Calculations on BaCu(10-10) surface (#194) (7.7 Å film) with DFT (PBE) yield a density of states within about 0.2 eV of the Fermi level of 0.821 states/eV per atom.
With AM05, we obtain for GeNiSi(110) surface (#216) (7.9 Å film) a density of states within about 0.2 eV of the Fermi level of 0.294 states/eV per atom.
Calculations on NbMo<sub>2</sub> (#69) with DFT (PBE) yield a density of states within about 0.2 eV of the Fermi level of 0.538 states/eV per atom, a mean Fermi velocity of 7.783 10⁵ m/s, a shear modulus (Hill average) of 96.99 GPa, a Young's modulus (Hill average) of 255.1 GPa, a Poisson's ratio (Hill average) of 0.315 and a longitudinal speed of sound in a polycrystal of 6.127 km/s.
Calculations on the (100) surface of WGe<sub>2</sub> (tungsten digermanide) (#139) (8.4 Å film) with r²SCAN+rVV10 yield a density of states within about 0.2 eV of the Fermi level of 0.498 states/eV per atom.
Calculations on a two-dimensional crystal of PbSnSe<sub>3</sub> (#160) (1 layer) with vdW-DF-cx yield a density of states within about 0.2 eV of the Fermi level of 0.363 states/eV per atom.
Calculations on Ta2W3Mo (Cmm2) with DFT (PBEsol) yield a density of states within about 0.2 eV of the Fermi level of 0.499 states/eV per atom.
With DFT (PBEsol), we obtain for K2NiF4-type Ba<sub>2</sub>RuO<sub>4</sub>(001) surface (20.0 Å film) a density of states within about 0.2 eV of the Fermi level of 0.575 states/eV per atom.
With PBE+D3(BJ), we obtain for TaZrS<sub>4</sub> (#10) a density of states within about 0.2 eV of the Fermi level of 0.341 states/eV per atom.
Calculations on orthorhombic nickel monosilicide(001) surface (#62) (11.0 Å film) with DFT (PBE) yield a density of states within about 0.2 eV of the Fermi level of 0.394 states/eV per atom.
With PBE+D3(BJ), we obtain for a two-dimensional crystal of RuOCl<sub>2</sub> (#71) (2 layers) a density of states within about 0.2 eV of the Fermi level of 0.252 states/eV per atom.
Calculations on W<sub>3</sub>Ge<sub>2</sub>Si<sub>4</sub>(100) surface (#12) (11.9 Å film) with DFT (PBEsol) yield a density of states within about 0.2 eV of the Fermi level of 0.352 states/eV per atom.
With PBE+SOC, we obtain for the (001) surface of FeB-type HfSi (Pnma) (7.9 Å film) a density of states within about 0.2 eV of the Fermi level of 0.763 states/eV per atom.
Calculations on a (100) film of Cu2Sb (about 8 Å thick, with Mn for the outermost Cu) with DFT (PBE) yield a density of states within about 0.2 eV of the Fermi level of 0.779 states/eV per atom, a spin polarisation near the Fermi level of -41.88 % and a largest spin moment on one atom of 3.696 μB.
With DFT (PBE), we obtain for RuCoSi<sub>2</sub>(001) surface (#4) (13.7 Å film) a density of states within about 0.2 eV of the Fermi level of 0.508 states/eV per atom, a spin polarisation near the Fermi level of -6.77 % and a largest spin moment on one atom of 0.587 μB.
Calculations on Fe<sub>2</sub>CoNi(110) surface (#123) (4.1 Å film) with DFT (PBEsol) yield a density of states within about 0.2 eV of the Fermi level of 0.739 states/eV per atom, a spin polarisation near the Fermi level of -60.67 % and a largest spin moment on one atom of 2.881 μB.
Calculations on AgCu(001) surface (#129) (14.3 Å film) with DFT (PBEsol) yield a density of states within about 0.2 eV of the Fermi level of 0.305 states/eV per atom.
Calculations on a (100) surface slab of VO<sub>2</sub> (vanadium(IV) oxide) (about 11 Å thick, with S for the outermost O) with vdW-DF-cx yield a density of states within about 0.2 eV of the Fermi level of 0.491 states/eV per atom, a spin polarisation near the Fermi level of 69.98 % and a largest spin moment on one atom of 1.271 μB.
With DFT (PBEsol), we obtain for Nb<sub>2</sub>AsP(010) surface (#44) (5.2 Å film) a density of states within about 0.2 eV of the Fermi level of 0.915 states/eV per atom.
Calculations on SrPb(010) surface (#63) (6.2 Å film) with DFT (r2SCAN) yield a density of states within about 0.2 eV of the Fermi level of 0.378 states/eV per atom.
Calculations on SrCo2Ge2 (I4/mmm) with DFT (PBEsol) yield a density of states within about 0.2 eV of the Fermi level of 0.462 states/eV per atom.
Calculations on the (001) surface of TiGeSi (C2/c) (8.7 Å film) with DFT (LDA) yield a density of states within about 0.2 eV of the Fermi level of 0.742 states/eV per atom.
Calculations on omega-phase titanium(10-10) surface (9.0 Å film) with DFT (LDA) yield a density of states within about 0.2 eV of the Fermi level of 1.396 states/eV per atom.
Calculations on beta-zirconium monosilicide(001) surface (#63) (17.0 Å film) with DFT (LDA) yield a density of states within about 0.2 eV of the Fermi level of 0.380 states/eV per atom.
Calculations on IrNiSi<sub>2</sub> (#26) with DFT (PBE) yield a density of states within about 0.2 eV of the Fermi level of 0.339 states/eV per atom, a shear modulus (Hill average) of 78.79 GPa and a Young's modulus (Hill average) of 207.2 GPa.
With rSCAN, we obtain for Fe<sub>2</sub>PtCo (#47) a density of states within about 0.2 eV of the Fermi level of 0.865 states/eV per atom, a mean Fermi velocity of 3.379 10⁵ m/s, a spin polarisation near the Fermi level of -68.16 % and a largest spin moment on one atom of 3.006 μB.
Calculations on HfZr<sub>2</sub>TiN<sub>2</sub>(010) surface (#38) (3.8 Å film) with optB88-vdW yield a density of states within about 0.2 eV of the Fermi level of 0.901 states/eV per atom.
Calculations on CdNiSe<sub>2</sub>(11-20) surface (#160) (6.1 Å film) with DFT (PBE) yield a density of states within about 0.2 eV of the Fermi level of 0.767 states/eV per atom, a spin polarisation near the Fermi level of -24.82 % and a largest spin moment on one atom of 0.823 μB.
Calculations on Hf<sub>2</sub>TiC<sub>3</sub>(001) surface (#71) (14.3 Å film) with DFT (r2SCAN) yield a density of states within about 0.2 eV of the Fermi level of 0.235 states/eV per atom.
With DFT (PBEsol), we obtain for PtPdSi(100) surface (#119) (8.1 Å film) (remark: doubtful) a density of states within about 0.2 eV of the Fermi level of 0.419 states/eV per atom.
With DFT (r2SCAN), we obtain for the (100) surface of ε-HfH2 (I4/mmm) (8.7 Å film) a density of states within about 0.2 eV of the Fermi level of 0.350 states/eV per atom.
Calculations on IrCo<sub>3</sub>Ni<sub>2</sub>(10-10) surface (#164) (4.4 Å film) with DFT (PBEsol) yield a density of states within about 0.2 eV of the Fermi level of 1.486 states/eV per atom, a spin polarisation near the Fermi level of -51.25 % and a largest spin moment on one atom of 1.878 μB.
Calculations on Fe<sub>2</sub>Ni<sub>2</sub>AsP(11-20) surface (#166) (5.6 Å film) with DFT (PBEsol) yield a density of states within about 0.2 eV of the Fermi level of 0.959 states/eV per atom, a spin polarisation near the Fermi level of -39.35 % and a largest spin moment on one atom of 1.990 μB.